DFT results

Calculations on the band of the antisymmetric deformation of CH3 bonded to N (3 modes per cell) at the reacting site before the step O-H* + (O)2Hf(C5H5)(NMe2)* → (O)3Hf(C5H5)* + HNMe2 (earlier: HfCp(NMe2)3 binds at O-H and loses NMe2 as HNMe2, then the grafted group loses NMe2 as HNMe2 to another O-H) on amorphous SiO2 with 4.1 OH per nm² (1.5 nm² cell) with rev-vdW-DF2 (remark: such values missed their lab check in r2SCAN+rVV10; one small patch, and a learned potential made the glass) yield an intensity-weighted band centre (harmonic) of 1443 1/cm.

With r²SCAN+rVV10, we obtain for the band of the bend of OH bonded to two Hf (the highest in wavenumber of 7 such; one mode per cell) at the reacting site after the step O-HfCl3* + H2O → O-HfCl2(OH)* + HCl (earlier: HfCl4 binds at O-H and loses Cl as HCl) on amorphous HfO2 surface model (OH coverage = 6.7 nm⁻²) (supercell cross-section 1.2 nm²) (remark: such values missed their lab check in r2SCAN+rVV10; one small patch, and a learned potential made the glass; the product may have lower forms) an ω_harm of 1299 1/cm and a harmonic frequency of the deuterated isotopologue (D replacing H) of 940 1/cm.